Relaxed structures from a DFT study of interstitial O at the (11-21) twin boundary in WC-type TaN

They can include metastable forms and reference structures, such as a clean host or a free molecule. Learned potentials proposed many of the starting structures, and made any amorphous part.

A periodic cell (N88OTa88), relaxed in r2SCAN with the first 20 atoms held:
177
Lattice="5.0862 6.4738 0 -5.0862 6.4738 0 0 0 29.3503" pbc="T T T"
N 0 4.417 0
N -2.543 7.654 0
N 2.543 7.654 0
N 0 10.891 0
Ta 1.462 3.144 0.832
Ta -1.081 6.381 0.832
Ta 4.005 6.381 0.832
Ta 1.462 9.618 0.832
N -0.186 1.803 1.523
N -2.729 5.04 1.523
N 2.358 5.04 1.523
N -0.186 8.277 1.523
N 0.186 1.803 27.828
N -2.358 5.04 27.828
N 2.729 5.04 27.828
N 0.186 8.277 27.828
Ta -1.462 3.144 28.518
Ta -4.005 6.381 28.518
Ta 1.081 6.381 28.518
Ta -1.462 9.618 28.518
Ta -1.031 3.798 2.073
Ta -3.574 7.034 2.073
Ta 1.512 7.034 2.073
Ta -1.031 10.271 2.073
N -0.185 5.753 2.742
N -2.728 8.989 2.741
N 2.358 8.99 2.741
N -0.185 12.226 2.741
Ta 1.521 4.474 3.405
Ta -1.022 7.711 3.406
Ta 4.064 7.711 3.404
Ta 1.522 10.948 3.405
N -0.179 3.179 4.06
N -2.722 6.416 4.061
N 2.364 6.415 4.059
N -0.18 9.653 4.061
Ta -1.023 5.131 4.71
Ta -3.565 8.368 4.708
Ta 1.52 8.368 4.707
Ta -1.024 11.604 4.706
N -0.176 0.604 5.359
N -2.717 3.843 5.36
N 2.368 3.841 5.362
N -0.176 7.078 5.364
Ta -1.022 2.559 6.012
Ta -3.564 5.795 6.015
Ta 1.518 5.796 6.017
Ta -1.024 9.031 6.016
N -0.175 4.509 6.671
N -2.715 7.745 6.669
N 2.364 7.745 6.665
N -0.179 10.984 6.668
Ta 1.525 3.221 7.319
Ta 4.063 6.45 7.306
Ta -1.021 6.456 7.326
Ta 1.515 9.701 7.316
N -0.162 1.931 7.959
N -2.717 5.169 7.984
N 2.366 5.174 7.971
N -0.181 8.405 7.978
Ta -1.022 3.886 8.638
Ta -3.549 7.116 8.63
Ta 1.516 7.13 8.64
Ta -1.024 10.359 8.634
N 2.319 9.103 9.194
N -0.181 5.841 9.29
N -2.712 9.075 9.291
N -0.163 12.3 9.283
Ta -0.957 1.274 9.853
Ta 1.531 4.558 9.937
Ta -1.047 7.784 9.948
Ta -3.564 4.548 9.964
N -0.07 3.342 10.546
N 2.315 6.435 10.581
N -2.723 6.508 10.611
N -0.205 9.752 10.608
Ta 1.514 1.986 11.269
Ta -1.032 5.201 11.27
Ta 4.061 5.231 11.273
Ta 1.367 8.452 11.288
O 3.236 8.514 11.307
N 2.361 3.952 11.933
N -0.226 7.171 11.942
N -0.096 0.647 11.98
N -2.79 4.052 12.006
Ta -3.578 5.914 12.647
Ta 1.507 5.905 12.605
Ta -1.055 9.155 12.617
Ta -0.975 2.736 12.806
N -0.176 4.689 13.175
N -2.727 7.922 13.167
N -0.196 11.142 13.181
N 2.257 7.83 13.391
Ta 1.497 3.348 13.88
Ta -1.087 6.579 13.871
Ta 4.007 6.556 13.87
Ta 1.453 9.8 13.879
N 0.019 2.087 14.733
N -2.535 5.316 14.725
N 2.555 5.289 14.706
N -0.032 8.554 14.706
Ta 1.111 6.634 15.486
Ta -1.458 9.828 15.543
Ta -1.472 3.352 15.581
Ta -4.006 6.584 15.55
N 0.187 4.693 16.216
N -2.358 7.928 16.226
N 0.185 11.168 16.235
N 2.733 7.947 16.264
Ta 1.029 2.699 16.777
Ta -1.502 5.939 16.778
Ta 3.576 5.936 16.785
Ta 1.032 9.173 16.797
N 0.193 7.213 17.436
N 0.186 0.741 17.456
N -2.364 3.984 17.469
N 2.729 3.979 17.45
Ta -1.519 2.015 18.132
Ta -4.064 5.254 18.121
Ta 1.023 5.258 18.099
Ta -1.52 8.489 18.113
N 0.182 3.312 18.77
N -2.36 6.547 18.77
N 2.722 6.544 18.772
N 0.178 9.782 18.774
Ta 1.025 1.355 19.419
Ta -1.518 4.593 19.42
Ta 3.565 4.591 19.418
Ta 1.023 7.826 19.419
N 0.178 5.878 20.068
N -2.366 9.115 20.071
N 2.719 9.116 20.078
N 0.176 12.351 20.075
Ta 1.024 3.923 20.722
Ta -1.519 7.158 20.724
Ta 3.567 7.157 20.728
Ta 1.023 10.395 20.727
N 0.177 1.967 21.378
N -2.367 5.204 21.379
N 2.719 5.203 21.377
N 0.176 8.44 21.378
Ta -1.519 3.252 22.032
Ta -4.062 6.489 22.031
Ta 1.023 6.489 22.03
Ta -1.52 9.726 22.03
N 0.176 4.537 22.683
N -2.367 7.774 22.684
N 2.719 7.774 22.685
N 0.176 11.011 22.685
Ta 1.024 2.583 23.336
Ta -1.519 5.82 23.336
Ta 3.567 5.819 23.337
Ta 1.024 9.056 23.337
N 0.176 0.626 23.989
N -2.367 3.863 23.989
N 2.719 3.863 23.989
N 0.176 7.099 23.989
Ta 1.023 5.15 24.642
Ta -1.52 8.386 24.642
Ta 3.566 8.386 24.643
Ta 1.023 11.623 24.643
N 0.18 3.194 25.291
N -2.363 6.431 25.291
N 2.723 6.431 25.291
N 0.18 9.668 25.291
Ta -1.521 4.486 25.945
Ta -4.064 7.723 25.945
Ta 1.022 7.723 25.945
Ta -1.521 10.96 25.945
N 0.185 5.761 26.609
N -2.358 8.998 26.609
N 2.728 8.998 26.609
N 0.185 12.235 26.609
Ta 1.03 3.803 27.277
Ta -1.513 7.04 27.277
Ta 3.573 7.04 27.278
Ta 1.03 10.277 27.277

A slab (N88OTa88, net moment 0.6 μB), relaxed in r2SCAN with the first 20 atoms held:
177
Lattice="5.0862 6.4738 0 -5.0862 6.4738 0 0 0 41.15" pbc="T T F"
N 0.192 1.809 18.744
N -2.351 5.046 18.744
N 2.735 5.046 18.744
N 0.192 8.283 18.744
Ta -1.455 3.15 19.436
Ta -3.998 6.387 19.436
Ta 1.088 6.387 19.436
Ta -1.455 9.624 19.436
N 0.006 4.425 20.268
N -2.537 7.662 20.268
N 2.549 7.662 20.268
N 0.006 10.899 20.268
Ta 1.469 3.154 21.1
Ta -1.074 6.39 21.1
Ta 4.012 6.39 21.1
Ta 1.469 9.627 21.1
N -0.179 1.813 21.79
N -2.722 5.05 21.79
N 2.364 5.05 21.79
N -0.179 8.287 21.79
O -2.399 5.237 5.926
Ta -1.572 3.283 6.474
Ta -3.973 6.453 6.483
Ta 1.127 6.484 6.506
Ta -1.439 9.723 6.505
N 0.144 4.693 7.082
N -2.41 7.92 7.074
N 2.668 7.932 7.087
N 0.147 11.132 7.119
Ta 1.003 2.693 7.637
Ta -1.499 5.948 7.665
Ta 3.583 5.922 7.659
Ta 1.008 9.158 7.703
N 0.2 0.737 8.306
N -2.339 3.958 8.341
N 2.753 3.961 8.314
N 0.196 7.191 8.338
Ta -1.524 2.002 8.998
Ta -4.07 5.238 9.013
Ta 1.023 5.24 9.004
Ta -1.535 8.476 9.012
N 0.187 3.287 9.651
N -2.352 6.528 9.662
N 2.733 6.524 9.667
N 0.185 9.763 9.68
Ta 1.026 1.338 10.306
Ta -1.51 4.576 10.313
Ta 3.57 4.572 10.317
Ta 1.03 7.806 10.325
N 0.183 5.86 10.969
N -2.364 9.1 10.967
N 2.727 9.1 10.966
N 0.183 12.338 10.967
Ta 1.028 3.906 11.618
Ta -1.516 7.144 11.623
Ta 3.571 7.144 11.62
Ta 1.029 10.381 11.624
N 0.18 1.955 12.273
N -2.362 5.193 12.275
N 2.722 5.191 12.277
N 0.179 8.428 12.28
Ta -1.514 3.242 12.929
Ta -4.058 6.48 12.929
Ta 1.029 6.477 12.932
Ta -1.515 9.716 12.931
N 0.182 4.527 13.585
N -2.362 7.765 13.585
N 2.725 7.765 13.585
N 0.182 11.002 13.585
Ta 1.029 2.576 14.239
Ta -1.514 5.812 14.24
Ta 3.573 5.812 14.24
Ta 1.03 9.049 14.241
N 0.182 0.621 14.893
N -2.361 3.858 14.893
N 2.725 3.857 14.893
N 0.182 7.094 14.894
Ta 1.029 5.146 15.549
Ta -1.514 8.383 15.549
Ta 3.572 8.383 15.549
Ta 1.029 11.62 15.549
N 0.186 3.192 16.198
N -2.357 6.429 16.198
N 2.729 6.429 16.198
N 0.186 9.666 16.198
Ta -1.515 4.486 16.855
Ta -4.058 7.723 16.855
Ta 1.028 7.723 16.856
Ta -1.515 10.96 16.856
N 0.192 5.763 17.52
N -2.351 9 17.52
N 2.735 9 17.52
N 0.192 12.237 17.52
Ta 1.038 3.806 18.189
Ta -1.505 7.043 18.189
Ta 3.581 7.043 18.189
Ta 1.038 10.28 18.189
Ta -1.025 3.81 22.346
Ta -3.568 7.047 22.346
Ta 1.518 7.047 22.346
Ta -1.025 10.284 22.346
N -0.179 5.767 23.015
N -2.722 9.004 23.015
N 2.364 9.004 23.015
N -0.179 12.24 23.015
Ta 1.528 4.49 23.68
Ta -1.015 7.727 23.68
Ta 4.071 7.727 23.68
Ta 1.528 10.964 23.68
N -0.173 3.196 24.337
N -2.716 6.433 24.337
N 2.37 6.433 24.337
N -0.173 9.67 24.337
Ta -1.016 5.15 24.987
Ta -3.559 8.387 24.987
Ta 1.527 8.387 24.987
Ta -1.016 11.624 24.987
N -0.169 0.624 25.641
N -2.712 3.861 25.641
N 2.374 3.861 25.641
N -0.169 7.098 25.641
Ta -1.017 2.579 26.296
Ta -3.56 5.816 26.296
Ta 1.526 5.816 26.296
Ta -1.017 9.053 26.296
N -0.169 4.532 26.95
N -2.712 7.769 26.95
N 2.374 7.769 26.95
N -0.169 11.006 26.95
Ta 1.526 3.245 27.605
Ta -1.017 6.482 27.605
Ta 4.069 6.482 27.605
Ta 1.526 9.719 27.605
N -0.168 1.959 28.259
N -2.711 5.196 28.259
N 2.375 5.196 28.259
N -0.168 8.432 28.259
Ta -1.015 3.91 28.914
Ta -3.558 7.147 28.914
Ta 1.529 7.147 28.914
Ta -1.015 10.384 28.914
N -0.167 5.863 29.567
N -2.71 9.1 29.566
N 2.376 9.1 29.566
N -0.167 12.337 29.567
Ta -1.02 1.338 30.22
Ta -3.563 4.575 30.22
Ta 1.523 4.575 30.22
Ta -1.02 7.812 30.22
N -0.174 3.297 30.871
N -2.717 6.534 30.871
N 2.369 6.534 30.871
N -0.174 9.771 30.871
Ta 1.529 2.013 31.535
Ta -1.014 5.25 31.535
Ta 4.072 5.25 31.535
Ta 1.529 8.486 31.535
N -0.181 0.725 32.187
N -2.724 3.962 32.187
N 2.362 3.962 32.187
N -0.181 7.199 32.187
Ta -1.005 2.658 32.863
Ta -3.548 5.894 32.864
Ta 1.539 5.894 32.864
Ta -1.004 9.131 32.864
N -0.122 4.687 33.429
N -2.665 7.924 33.43
N 2.421 7.924 33.429
N -0.122 11.161 33.429
Ta 1.362 3.209 34.163
Ta -1.181 6.446 34.163
Ta 3.905 6.446 34.162
Ta 1.362 9.683 34.163
N -0.16 2.067 34.648
N -2.702 5.303 34.648
N 2.384 5.303 34.648
N -0.159 8.54 34.648

A slab (N88OTa88), relaxed in r2SCAN with the first 20 atoms held:
177
Lattice="5.0862 6.4738 0 -5.0862 6.4738 0 0 0 41.15" pbc="T T F"
N 0.192 1.809 18.744
N -2.351 5.046 18.744
N 2.735 5.046 18.744
N 0.192 8.283 18.744
Ta -1.455 3.15 19.436
Ta -3.998 6.387 19.436
Ta 1.088 6.387 19.436
Ta -1.455 9.624 19.436
N 0.006 4.425 20.268
N -2.537 7.662 20.268
N 2.549 7.662 20.268
N 0.006 10.899 20.268
Ta 1.469 3.154 21.1
Ta -1.074 6.39 21.1
Ta 4.012 6.39 21.1
Ta 1.469 9.627 21.1
N -0.179 1.813 21.79
N -2.722 5.05 21.79
N 2.364 5.05 21.79
N -0.179 8.287 21.79
O -1.143 2.979 4.541
Ta -1.395 3.213 6.25
Ta -3.973 6.473 6.519
Ta 1.109 6.498 6.488
Ta -1.418 9.714 6.521
N -2.444 7.949 7.038
N 0.14 4.692 7.057
N 2.654 7.945 7.061
N 0.135 11.152 7.097
Ta 1.029 2.694 7.681
Ta -1.521 5.921 7.665
Ta 3.569 5.923 7.674
Ta 1.023 9.178 7.689
N 0.213 0.735 8.32
N 2.764 3.969 8.328
N 0.209 7.208 8.318
N -2.366 4 8.376
Ta -1.522 2.018 8.98
Ta -4.056 5.24 9.022
Ta 1.013 5.245 8.997
Ta -1.516 8.473 9.017
N 0.186 3.284 9.654
N -2.35 6.526 9.665
N 2.734 6.524 9.657
N 0.186 9.755 9.675
Ta 1.027 1.339 10.312
Ta -1.518 4.574 10.314
Ta 3.569 4.575 10.317
Ta 1.032 7.807 10.316
N 0.183 5.863 10.964
N -2.359 9.098 10.967
N 2.725 9.099 10.966
N 0.182 12.338 10.969
Ta 1.027 3.908 11.62
Ta -1.514 7.143 11.623
Ta 3.569 7.148 11.614
Ta 1.027 10.378 11.628
N 0.179 1.956 12.273
N -2.363 5.193 12.276
N 2.721 5.192 12.275
N 0.18 8.427 12.279
Ta -1.515 3.241 12.929
Ta -4.058 6.479 12.931
Ta 1.03 6.478 12.931
Ta -1.515 9.716 12.932
N 0.182 4.527 13.584
N -2.362 7.764 13.585
N 2.725 7.764 13.584
N 0.181 11.002 13.586
Ta 1.029 2.576 14.239
Ta -1.514 5.812 14.24
Ta 3.572 5.813 14.239
Ta 1.029 9.049 14.241
N 0.182 0.621 14.892
N -2.361 3.857 14.893
N 2.725 3.857 14.893
N 0.182 7.094 14.893
Ta 1.029 5.146 15.549
Ta -1.514 8.383 15.549
Ta 3.572 8.383 15.549
Ta 1.029 11.62 15.549
N 0.186 3.192 16.198
N -2.357 6.429 16.198
N 2.729 6.429 16.198
N 0.185 9.666 16.198
Ta -1.515 4.486 16.856
Ta -4.058 7.723 16.855
Ta 1.028 7.723 16.856
Ta -1.515 10.96 16.855
N 0.192 5.763 17.52
N -2.351 9 17.52
N 2.735 9 17.52
N 0.192 12.237 17.52
Ta 1.038 3.806 18.189
Ta -1.505 7.043 18.189
Ta 3.581 7.043 18.189
Ta 1.038 10.28 18.189
Ta -1.025 3.81 22.346
Ta -3.568 7.047 22.346
Ta 1.518 7.047 22.346
Ta -1.025 10.284 22.346
N -0.179 5.767 23.015
N -2.722 9.004 23.015
N 2.364 9.004 23.015
N -0.179 12.24 23.015
Ta 1.528 4.49 23.68
Ta -1.015 7.727 23.68
Ta 4.071 7.727 23.68
Ta 1.528 10.964 23.68
N -0.173 3.196 24.337
N -2.716 6.433 24.337
N 2.37 6.433 24.337
N -0.173 9.67 24.337
Ta -1.016 5.15 24.987
Ta -3.559 8.387 24.987
Ta 1.527 8.387 24.987
Ta -1.016 11.624 24.987
N -0.169 0.624 25.641
N -2.712 3.861 25.641
N 2.374 3.861 25.641
N -0.169 7.098 25.641
Ta -1.017 2.579 26.296
Ta -3.56 5.816 26.296
Ta 1.526 5.816 26.296
Ta -1.017 9.053 26.296
N -0.169 4.532 26.95
N -2.712 7.769 26.95
N 2.374 7.769 26.95
N -0.169 11.006 26.95
Ta 1.526 3.245 27.605
Ta -1.017 6.482 27.605
Ta 4.069 6.482 27.605
Ta 1.526 9.719 27.605
N -0.168 1.958 28.259
N -2.711 5.195 28.259
N 2.376 5.195 28.259
N -0.168 8.432 28.259
Ta -1.014 3.91 28.914
Ta -3.558 7.147 28.914
Ta 1.529 7.147 28.914
Ta -1.014 10.384 28.914
N -0.167 5.863 29.566
N -2.71 9.1 29.566
N 2.376 9.1 29.566
N -0.167 12.337 29.567
Ta -1.02 1.338 30.22
Ta -3.563 4.575 30.22
Ta 1.523 4.575 30.22
Ta -1.02 7.812 30.22
N -0.174 3.297 30.871
N -2.717 6.534 30.871
N 2.369 6.534 30.871
N -0.174 9.771 30.871
Ta 1.529 2.013 31.535
Ta -1.014 5.249 31.535
Ta 4.072 5.25 31.535
Ta 1.529 8.486 31.535
N -0.181 0.725 32.187
N -2.724 3.962 32.187
N 2.363 3.962 32.187
N -0.181 7.198 32.187
Ta -1.004 2.657 32.864
Ta -3.547 5.894 32.864
Ta 1.539 5.894 32.863
Ta -1.004 9.131 32.863
N -0.122 4.687 33.429
N -2.665 7.924 33.429
N 2.421 7.924 33.43
N -0.122 11.161 33.43
Ta 1.362 3.209 34.162
Ta -1.181 6.446 34.162
Ta 3.905 6.446 34.163
Ta 1.362 9.683 34.163
N -0.159 2.067 34.648
N -2.702 5.303 34.648
N 2.384 5.303 34.648
N -0.159 8.54 34.648
